DFT results

Crystal & Symmetry & Case & Functional & Remark & Result & measured \\
\hline
neodymium bismuth telluride (Nd₅Bi₄Te) & I4/m & neutral vacancy on the tellurium sublattice (V_Te) & r2SCAN+rVV10 & 4f moments left out & total magnetic moment change ΔM upon vacancy formation 0.00 μ_B & - \\
thortveitite-type As₂Ca₂O₇ & - & - & r2SCAN & - & ρ 3.59 g/cc; energy above the convex hull of competing phases 9 meV atom⁻¹; cohesive energy per atom 4.98 eV per atom & - \\
intermetallic Pd₂PtBi & Pmma & - & r2SCAN & - & net magnetic moment μ 0.00 μB/atom & - \\
CaAl2Si2 & P-3m1 & - & HSE06 with spin-orbit coupling & - & decrease in the HSE06 bandgap on including SOC 0.00 eV & - \\
intermetallic La₂TiPd₉(110) slab & P4/mmm & - & r2SCAN & - & E_vac − EF 3.71 eV & - \\
intermetallic Pd₂Au₅Zn & Pbam & - & r2SCAN & - & volume per atom 16.4 Å³/atom & - \\
beta-GaS & P63/mmc & - & r2SCAN+rVV10 & - & elongation of the Wulff shape 1; ECS flatness 6.66; percentage of total facet area from the dominant form in the equilibrium morphology 71 %; Wulff-averaged surface energy 0.31 J m-2; 5 nm particle formation energy -0.683 eV per atom; ECS sphericity 0.55 & - \\
SrCu2GeS4 & P3221 & - & r2SCAN & another defect is cheaper & formation energy of the most stable exchange antisite pair 2.27 eV & - \\
MoSb2O6 & P-1 & - & HSE06 & - & theoretical bandgap 2.40 eV & - \\
Ti4NiAl11 & P4mm & - & r2SCAN & - & ρ 3.73 g/cc; energy above the convex hull of competing phases 58 meV atom⁻¹; cohesive energy per atom 4.36 eV per atom; density of states at the Fermi level 0.32 per eV per atom & - \\
strontium ruthenium oxide (Sr₃Ru₂O₇) & Cmc2₁ & - & r2SCAN & - & ρ 6.08 g/cc; energy above the convex hull of competing phases 0 meV atom⁻¹; cohesive energy per atom 5.39 eV per atom; density of states at the Fermi level 0.22 per eV per atom & - \\
intermetallic Zr₃Al & Pm-3m & - & r2SCAN & - & theoretical bandgap 0.00 eV & band gap = 0 eV (a metal, no gap) \\
calcium copper phosphide (CaCu₄P₂) & R-3m & (10-14) facet & r2SCAN & - & E_vac − EF 3.84 eV & - \\
chalcopyrite CdGeAs2 & I-42d & interstitial H & a hydrogen-like model (on r2SCAN's band mass) & a hydrogen-like estimate & donor CTL below the CB minimum 0.00 eV; depth of the deepest CTL from the closest band edge 0.00 eV & - \\
magnesium platinum silicide (MgPt₇Si₂) & I4/mmm & - & r2SCAN+rVV10 & - & volume per atom 15.2 Å³/atom & - \\
intermetallic LaMg₈Al₄(112) slab & I4/mmm & - & r2SCAN & - & E_vac − EF 3.62 eV & - \\
L10 PdZn(101) slab & P4/mmm & - & r2SCAN & - & r2SCAN molecular adsorption energy of H₂S -0.29 eV & - \\
AgO₄PZn(10-10) slab & P6₃ & - & r2SCAN & - & ionization potential 6.18 eV & - \\
MgV2O4 & I41/a & - & r2SCAN+U & - & B0 177 GPa & - \\
Hf3Ti2Ge3 & P63/mcm & (0001) surface & r2SCAN & - & E_vac − EF 3.35 eV & - \\
hcp Hf & P6₃/mmc & - & HSE06 & - & E_form 0.00 eV per atom & - \\
chalcopyrite As₂BeSn(110) slab & - & - & r2SCAN & - & r2SCAN molecular adsorption energy of CH₄ -0.08 eV & - \\
lithium tantalum vanadium oxide (Li₃₂Ta₃₁VO₆₄) & P-6m2 & - & r2SCAN & - & volume per atom 9.4 Å³/atom & - \\
Ba₇O₁₆Pb & I4mm & - & PBE0 & - & E_form -1.74 eV per atom & - \\